Computed values

HSE06 gives Ga on Zn's site next to N on O's site in InGaZnO4 (space group P2/m) (with its cations ordered, in its lowest form at each charge) (remark: not checked against measurements) a relaxation volume of the defect with charge 0 of -0.9 Å³, a slope of the defect formation energy versus biaxial strain in the (001) plane (tensile positive) for charge state 0 of 33 meV/% and a strain derivative of the defect formation energy under uniaxial tension along [100], charge state 0 of 12 meV/%. r2SCAN predicts that interstitial nitrogen in tetragonal W5Si3 (space group I4/mcm) has a ΔV_rel, 192-site supercell of 5.4 Å³, a minimum interatomic distance between the defect atom and Si of 1.85 angstrom and a net atomic charge of the N defect atom from Bader analysis of -2.13 e. HSE06 predicts that interstitial aluminum in GaN (lowest-energy state along the hop path) (remark: a rival form or path lies close; not checked against measurements) has an Ω_rel for q = +1 with E_F at the valence-band maximum of 17.6 Å³ and a ΔV_rel (q = +1, E_F = E_C) of 23.7 Å³. r2SCAN gives a native scandium interstitial in cubic Al3Sc (space group Pm-3m) (one host Al atom pushed out of its lattice position) a ΔV_rel, 216-site supercell of 37.8 Å³ and a minimum interatomic distance between the defect atom and Al of 2.81 angstrom. RPBE predicts that substitutional gallium in W (remark: the same calculation in PBEsol missed its lab check) has a relaxation volume of -0.9 Å³, a slope of the defect formation energy versus biaxial strain in the (110) plane (tensile positive) of 20 meV/% and a strain derivative of the defect formation energy under uniaxial tension along [100] of 8 meV/%. DD-r2SCAN predicts that the complex formed by a fluorine substitutional on oxygen and a fluorine substitutional on oxygen in C-type Y2O3 (ground-state configuration in each charge state) (remark: the pair may not be bound; not checked against measurements) has an Ω_rel for q = +2 with E_F at the valence-band maximum of 2.5 Å³, a ΔV_rel (q = +2, E_F = E_C) of 11.8 Å³, a minimum dE_f/dε over defect orientations for biaxial tensile strain in the (001) plane, q = +2, E_F at the VBM of -33 meV/%, a (dE_f/dε_∥)_max over orientations, (001) biaxial strain, tension positive, q = +2, E_F = E_VBM of -17 meV/%, a lowest slope of formation energy vs. tensile strain among defect orientations, uniaxial stress along [110], charge +2, Fermi level at the valence band maximum of -17 meV/% and a max ∂E_form/∂ε for [110] uniaxial stress, tension positive, maximum taken over orientations, charge state q = +2, ε_F = VBM of -1 meV/%. r2SCAN gives the complex formed by interstitial hydrogen and a boron substitutional on silicon in hafnon (HfSiO4) (ground-state configuration in each charge state) (remark: not checked against measurements) a relaxation volume of the defect with charge 0 of -2.5 Å³, a slope of the defect formation energy versus biaxial strain in the (001) plane (tensile positive) for charge state 0 of 7 meV/%, a dE_f/dε for uniaxial stress ∥ [100] (ε > 0 in tension, q = 0, min. over orientations) of -36 meV/% and a highest slope of formation energy vs. tensile strain among defect orientations, uniaxial stress along [100], charge 0 of 43 meV/%. r2SCAN gives Br at a vacancy trap on the Al sublattice of tetragonal CuAl2 (space group I4/mcm) (Br coordinated by 6 Al and 4 Cu) (remark: rough, from a coarse k-mesh) a relaxation volume of 18.0 Å³. DD-r2SCAN predicts that C on N's site next to interstitial O in beta-Si3N4 (space group P63/m) (in its lowest form at each charge) (remark: not checked against measurements) has an Ω_rel for q = -1 with E_F at the valence-band maximum of 4.0 Å³, a ΔV_rel (q = -1, E_F = E_C) of 1.7 Å³, a strain derivative of the defect formation energy, dE_f/dε, for biaxial tension in the (001) plane, q = -1, E_F at the VBM of -6 meV/%, a lowest slope of formation energy vs. tensile strain among defect orientations, uniaxial stress along [100], charge -1, Fermi level at the valence band maximum of -36 meV/% and a max ∂E_form/∂ε for [100] uniaxial stress, tension positive, maximum taken over orientations, charge state q = -1, ε_F = VBM of 50 meV/%. HSE06 gives Cr on Si's site in zinc-blende SiGe (space group F-43m) (an ordered alloy, in its lowest form at each charge) (remark: not checked against measurements) an Ω_rel for q = -1 with E_F at the valence-band maximum of 5.6 Å³, a ΔV_rel (q = -1, E_F = E_C) of 8.5 Å³, a minimum dE_f/dε over defect orientations for biaxial tensile strain in the (001) plane, q = -1, E_F at the VBM of -82 meV/%, a (dE_f/dε_∥)_max over orientations, (001) biaxial strain, tension positive, q = -1, E_F = E_VBM of -17 meV/%, a lowest slope of formation energy vs. tensile strain among defect orientations, uniaxial stress along [110], charge -1, Fermi level at the valence band maximum of -88 meV/% and a max ∂E_form/∂ε for [110] uniaxial stress, tension positive, maximum taken over orientations, charge state q = -1, ε_F = VBM of 9 meV/%. r2SCAN gives the complex formed by the gallium vacancy and a hafnium substitutional on gallium in beta-Ga2O3 (space group C2/m) (lowest-energy state along the hop path) (remark: depends on the cell's size; not checked against measurements) an Ω_rel for q = -2 with E_F at the valence-band maximum of 8.8 Å³ and a ΔV_rel (q = -2, E_F = E_C) of -5.6 Å³. RPBE predicts that a manganese substitutional on titanium in TiN (remark: not checked against measurements) has a relaxation volume of 0.7 Å³, a local moment of the impurity atom of 3.6 μB, a defect-induced magnetic moment change ΔM of 3.9 μB, a slope of the defect formation energy versus biaxial strain in the (001) plane (tensile positive) of -18 meV/% and a strain derivative of the defect formation energy under uniaxial tension along [100] of -7 meV/%.